Computed values

PET-MAD-S 1.6 (machine-learned potential) run on Zr3C2 (space group P-3m1), -0.75% biaxial strain in the (11-20) plane finished: lowest optical phonon at the zone centre (negative if imaginary) = 120.1 cm⁻¹
r2SCAN+rVV10 run on nickel sulfide (NiS) (space group R-3m) finished: lowest optical phonon at the zone centre (negative if imaginary) = 147.7 cm⁻¹
MACE-MPA-0 (machine-learned potential) run on blue gold (In2Au), +1% biaxial strain in the (110) plane finished: lowest optical phonon at the zone centre (negative if imaginary) = 101.7 cm⁻¹
HSE06 run on Mg2Zn2S3Te (space group P3m1), at 4 GPa finished: lowest optical phonon at the zone centre (negative if imaginary) = 34.11 cm⁻¹
PBEsol run on zinc indium gallium oxide (Zn4InGaO7) (space group P63/mmc), +3% uniaxial strain along [1-100] finished: lowest optical phonon at the zone centre (negative if imaginary) = 24.78 cm⁻¹
r2SCAN run on Sc4SbTe4 (space group C2/m), -1% uniaxial strain along [001] finished: lowest optical phonon at the zone centre (negative if imaginary) = 64.62 cm⁻¹
LDA run on yttrium vanadium germanide (YV2Ge2) (space group I4/mmm) finished: lowest optical phonon at the zone centre (negative if imaginary) = 131.5 cm⁻¹
PET-MAD-S 1.6+D3(BJ) (machine-learned potential) run on NaK3Cs2H4Cl2 (space group C2) finished: lowest optical phonon at the zone centre (negative if imaginary) = 43.82 cm⁻¹
r2SCAN run on KCN (space group Pmmn) finished: lowest optical phonon at the zone centre (negative if imaginary) = 57.34 cm⁻¹, mean electronic relative permittivity = 2.026, long-wavelength refractive index (mean over directions) = 1.423; vs lab value: KCN (Fm-3m): refractive index 1.41 (single crystal, at 589 nm, 298 K)
PBEsol run on In4PBi3 (space group P-43m), on the lattice of In4AsBi3 finished: lowest optical phonon at the zone centre (negative if imaginary) = 27.97 cm⁻¹
HSEsol run on Nb-Ga compound NbGa (space group Cmcm) finished: lowest optical phonon at the zone centre (negative if imaginary) = 95.89 cm⁻¹
HSE06 run on Mg-Zr-Ni compound MgZrNi4 (space group F-43m) finished: lowest optical phonon at the zone centre (negative if imaginary) = 97.98 cm⁻¹